First-principles data

At the r2SCAN meta-GGA level, a substitutional In impurity at the Sn site (In_Sn) in rutile tin(IV) oxide (P42/mnm) (q = -1) (remark: such values missed their lab check, which had only other elements) shows an initial-state Sn 3d core-level binding-energy shift relative to the perfect crystal, averaged over 2 atoms 3.2 Å from the defect center of -0.52 eV and an initial-state Sn 3d core-level binding-energy shift relative to the perfect crystal, averaged over 3 atoms 3.7 Å from the defect center of -0.37 eV.